{"formula": "α-Al2O3", "sg": "R-3c", "case": "Hf on Al's site, charge -1, no free-carrier scattering, averaged over directions", "xc": "r²SCAN + T-matrix and Boltzmann transport", "remark": "this method missed its lab check on dopants that give free carriers; the defect's scattering is probably a little low; may not be converged in the phonon mesh", "threshold defect concentration (lowering the lattice thermal conductivity at 300 K by 10%) [cm⁻³]": 9.6e+18, "threshold defect concentration (lowering the lattice thermal conductivity at 300 K by 50%) [cm⁻³]": 1.7e+20}